Simulation summary

| compound | case | method | remark | ordinary Hall coefficient R0 at 295 K in a weak field parallel to a (negative for electron-like carriers) [×10⁻¹⁰ m³/C] | ordinary Hall resistivity per unit field ρH/B at 295 K for weak B along c (negative for electron-like conduction) [×10⁻¹⁰ m³/C] | low-field ordinary Hall constant at 295 K, averaged over field directions (positive if hole-like) [×10⁻¹⁰ m³/C] |
|---|---|---|---|---|---|---|
| Nb2CS MAX phase | r²SCAN geometry | r2SCAN+SOC + Boltzmann transport with a constant relaxation time | the same calculation in r2SCAN missed its lab check on Hall coefficients for a constant mean free path; a component's sign depends on the scattering that is assumed; so anisotropic that a polycrystal's value can lie far from the mean | 0.441 | 1.45 | 0.778 |